Computed values

At the rev-vdW-DF2 level, the reaction Ru(cymene)(tmm)* → Ru(tmm)* + cymene* on Ru(0001) (cymene: p-cymene, tmm: trimethylenemethane) (remark: DFT didn't follow the whole path; the saddle is mainly another motion than the bond's breaking) shows a Ru-C distance in the transition state (breaking bond) of 2.23 Å, a magnitude of the transition state's imaginary frequency (rigid slab) of 69 cm-1, a net Bader charge on the adsorbate in the transition state of -0.21 e and a zero-point correction to the forward barrier of -0.07 eV.